Computed values

cubic Ne (Im-3m, no. 229)
functional: rSCAN
remark: doubtful
directionally averaged hole effective mass (harmonic mean): 5.758 m_e

ZrScTi2Ni8Zn4 (I4/mmm)
functional: PET-OMat-S (machine-learned potential)
incompressibility: 144 GPa

orthorhombic YZrNO2 (I212121, no. 24), pressurized to 8 GPa
functional: DD-PBE0
calculated direct gap Eg,dir: 4.065 eV

hexagonal Mg3Y3AuSi2 (P-62m, no. 189)
functional: DFT-r2SCAN
atomic volume: 21.6 Å3/atom

orthorhombic CoNi7B4 (Cmm2, no. 35)
functional: optB86b-vdW
magnetization M: 0.06 μ_B/atom

monoclinic Pb2ZnSn3S6 (C2/m, no. 12), fixed Pb2CdSn3S6 cell
functional: DFT-HSE06
strong optical absorption onset E_onset at 10 μm⁻¹: 1.574 eV
reflectivity R(λ = 589 nm): 45.22 %
n(589 nm): 4.760
absorption index k at 589 nm: 1.258
n(193 nm): 1.032
absorption index k at 193 nm: 2.047

rhombohedral CaNi4In2Sn (R-3m, no. 166)
functional: PET-OMat-S (machine-learned potential)
atomic volume: 17.6 Å3/atom

rhombohedral MnTe2 (R-3m, no. 166)
functional: DFT-r2SCAN
mean density of states in a window of roughly ±0.2 eV centred on EF: 0.424 states/eV per atom
spin polarization near EF: 64.26 %
largest single-site spin moment (m_max): 3.663 μ_B
measured: MnTe2 (pyrite, Pa-3): ordered moment 5 μB (for Mn)

orthorhombic Ca2IrRhZn4 (Amm2, no. 38)
functional: vdW-DF-cx
calculated energy band gap: 0.00 eV

double perovskite Ca2MgWO6
functional: DFT-PBEsol
optical transition energy (median): 7.711 eV

Ta2Co3Cu (R-3m)
functional: DFT-PBEsol
formation energy from the elements: -0.15 eV atom⁻¹

monoclinic HfTiNb2Si8 (P2, no. 3)
functional: DFT (LDA)
mean density of states in a window of roughly ±0.4 eV centred on EF: 0.282 states/eV per atom